DFT results

crystal & space group & case & method & result & experimental value \\
\hline
GeS & Fm$\bar{3}$m, No. 225 & - & HSE03 & calculated E$_{gap}$ 0.27 eV & GeS (orthorhombic): band gap = 1.6 eV (indirect) \\
Th$_{2}$AlH$_{4}$ & I4/mcm, No. 140 & - & MACE-MPA-0 (machine-learned potential) & mean atomic volume 13.5 Å³/atom & - \\
In$_{2}$SbI & P6$_{3}$mc, No. 186 & ε$_{biax}$ = +1% in the (0001) plane & HSE06 & calculated E$_{gap}$ 0.93 eV & - \\
Sb$_{4}$SeTe$_{5}$ & P1, No. 1 & ε$_{biax}$ = +3% in the (100) plane & r²SCAN+D3(BJ) & calculated direct band gap 0.303 eV & - \\